Simulation summary

compound & symmetry & system & functional & E_form [eV] \\
\hline
CoBiS & P2_13 & v_Bi^{0} center, Bi-rich & r²SCAN+rVV10 & 2.0 \\